cubic SiSr2 by r²SCAN+D3(BJ) => bulk modulus 33 GPa
TiMoS2Se2 (P3m1), -1% uniaxial strain along [1-100] by GFN1-xTB (tight binding) (remark: doubtful: it relaxed to a cell whose proportions differ from the given one's by over 8%) => volume 18.5 Å³ per atom
Ge5Pb4Sn (I-4, tetragonal) by LDA => density of states within about 0.2 eV of the Fermi level 0.138 states/eV per atom
NiO6Pr2Ti (Fm-3m, cubic) by PBEsol => density of states at the Fermi level 2.375 states/eV per atom, largest spin moment on one atom 2.037 μB